| crystal | space group | system | theory | result | experimental value |
|---|---|---|---|---|---|
| Co5Al2Te3 | P-3m1 | - | r2SCAN+rVV10 | density 7.33 g/cm³; energy above competing phases 50 meV/atom; cohesive energy 4.25 eV/atom; states at Fermi level 0.50 per eV per atom | - |
| BiSc3Te6 | P21/m | - | r2SCAN+rVV10 | density 5.80 g/cm³; energy above competing phases 24 meV/atom; cohesive energy 4.15 eV/atom | - |
| VMo2 | C2/m | - | r2SCAN meta-GGA | density 9.09 g/cm³; energy above competing phases 8 meV/atom; cohesive energy 5.43 eV/atom; states at Fermi level 0.54 per eV per atom | - |
| Sc4As3 | P4/nmm | - | r2SCAN+rVV10 | density 4.76 g/cm³; energy above competing phases 22 meV/atom; cohesive energy 5.11 eV/atom; states at Fermi level 0.26 per eV per atom | - |
| Ni5Pt2 | C2/m | - | r2SCAN meta-GGA | density 13.45 g/cm³; energy above competing phases 17 meV/atom; cohesive energy 5.02 eV/atom; states at Fermi level 1.06 per eV per atom | - |
| SrRu2O4 | I41/amd | - | r2SCAN meta-GGA | density 5.83 g/cm³; cohesive energy 5.21 eV/atom | - |
| HoCrO4 | I41/a | - | r2SCAN+U | density 6.75 g/cm³; energy above competing phases 10 meV/atom | - |
| Cu2Ni3S4 | C2 | - | r2SCAN+rVV10 | density 5.29 g/cm³; energy above competing phases 82 meV/atom; cohesive energy 4.25 eV/atom; states at Fermi level 0.56 per eV per atom | - |
| SrY2ZnO5 | P4/ncc | - | r2SCAN meta-GGA | density 5.80 g/cm³; energy above competing phases 47 meV/atom; cohesive energy 5.99 eV/atom | - |
| Zn3In2O4 | P-3m1 | non-spin-polarized | r2SCAN meta-GGA | density 6.21 g/cm³; cohesive energy 3.66 eV/atom; states at Fermi level 0.112 per eV per atom | - |
| lutetium oxychloride | P4/nmm | - | rev-vdW-DF2 | density 7.84 g/cm³; energy above competing phases 54 meV/atom | - |
| TaMoMn3Si | P63mc | - | r2SCAN meta-GGA | density 9.90 g/cm³; energy above competing phases 41 meV/atom; cohesive energy 4.91 eV/atom; states at Fermi level 0.71 per eV per atom | - |
| FeWCl6 | Pmma | - | r2SCAN+U+rVV10 | density 3.82 g/cm³ | - |
| LaMoN3 | Pna21 | - | r2SCAN meta-GGA | density 7.01 g/cm³; energy above competing phases 8 meV/atom; cohesive energy 5.88 eV/atom | - |
| Al2TiTe5 | P3m1 | - | r2SCAN+rVV10 | density 5.28 g/cm³; energy above competing phases 54 meV/atom; cohesive energy 3.70 eV/atom; states at Fermi level 0.11 per eV per atom | - |
| LiTiCoGe | F-43m | - | r2SCAN meta-GGA | density 6.39 g/cm³; energy above competing phases -7 meV/atom; cohesive energy 4.22 eV/atom | - |
| Al2Si2O7 | C2/m | - | r2SCAN meta-GGA | density 3.43 g/cm³; energy above competing phases 81 meV/atom; cohesive energy 6.38 eV/atom | Al2Si2O7 (metakaolinite): density 2.6 g/cm³ (298 K) |
| Ba3RhAs3 | Cmme | - | r2SCAN meta-GGA | density 5.28 g/cm³; energy above competing phases 181 meV/atom; cohesive energy 3.91 eV/atom; states at Fermi level 0.73 per eV per atom | - |
| TiMoN2 | P63/mmc | - | r2SCAN meta-GGA | density 7.33 g/cm³; cohesive energy 6.01 eV/atom; states at Fermi level 0.689 per eV per atom | - |
| K2HgSn | P63/mmc | - | r2SCAN+rVV10 | density 4.79 g/cm³; energy above competing phases 31 meV/atom; cohesive energy 1.79 eV/atom; states at Fermi level 0.04 per eV per atom | - |
| Na2Ni3Mn2Sn2O10 | P-1 | - | r2SCAN meta-GGA | density 5.76 g/cm³; energy above competing phases 77 meV/atom; cohesive energy 4.66 eV/atom | - |
| SrY2S4 | C2/m | - | r2SCAN meta-GGA | density 3.38 g/cm³; energy above competing phases 26 meV/atom; cohesive energy 5.56 eV/atom | SrY2S4 (Th3P4 type, I-43d): density 4.25 g/cm³ (X-ray density) |
| NbMnGe | P-62m | - | DFT (PBEsol) | density 8.56 g/cm³; energy above competing phases 12 meV/atom; states at Fermi level 0.55 per eV per atom | - |
| V16Zn3Sn5 | P4/mmm | - | r2SCAN meta-GGA | density 7.17 g/cm³; energy above competing phases 78 meV/atom; cohesive energy 4.04 eV/atom; states at Fermi level 0.88 per eV per atom | - |
| LaGaWO6 | R3 | - | r2SCAN meta-GGA | density 7.14 g/cm³; energy above competing phases 131 meV/atom; cohesive energy 6.17 eV/atom | - |
| Cu4WSe5 | C2221 | - | r2SCAN+rVV10 | density 6.53 g/cm³; energy above competing phases 63 meV/atom; cohesive energy 4.09 eV/atom | - |
| TiV5Ga2 | R3m | - | r2SCAN meta-GGA | density 6.39 g/cm³; energy above competing phases 38 meV/atom; cohesive energy 4.47 eV/atom; states at Fermi level 0.42 per eV per atom | - |
| Ag3ScO3 | P21/m | - | r2SCAN+rVV10 | density 7.03 g/cm³; energy above competing phases 47 meV/atom; cohesive energy 4.65 eV/atom | - |
| NaCr2OF5 | Pmc21 | - | r2SCAN+U | density 3.73 g/cm³; energy above competing phases 101 meV/atom | - |
| orthorhombic lanthanum indate | - | - | r2SCAN meta-GGA | density 7.12 g/cm³; energy above competing phases -31 meV/atom; cohesive energy 5.77 eV/atom | - |
| Mg2WO5 | P-1 | no spin | r2SCAN+U | density 5.93 g/cm³ | Mg2WO5 (monoclinic): density 5.6 g/cm³ |
| Hf2NbO6 | P63/mmc | - | r2SCAN meta-GGA | density 7.71 g/cm³; energy above competing phases 244 meV/atom; cohesive energy 7.24 eV/atom; states at Fermi level 0.19 per eV per atom | - |